Simulation summary

Formula; Space group; Case; Theory; Net spin on the atom (in its Voronoi cell) [electrons]
diamond cubic silicon; #227; F_{i}-Au_{Si} complex, charge +1, spin 1/2, about Cs symmetry, nucleus: Si with 4 Si at 2.34 to 2.35 Å, 3.72 Å from the atom with the most spin; PBEsol on HSE06 geometries; 0.049